At the LDA on r2SCAN+rVV10 geometries level, a ferroelectric o-phase (Pca21) Hf0.5Zr0.5O2 (001) layer between two grounded Ti-terminated TiN (111) contacts (thickness: 10 cation planes, alloy: ordered, electrodes: TiN (B1) strained to the film, model: abrupt single-domain, P reference: cubic fluorite) (remark: the same calculation in HSE06 missed its lab check; the film became distorted at an interface) shows an EC − EF at the interface that the polarisation points towards of 0.33 eV.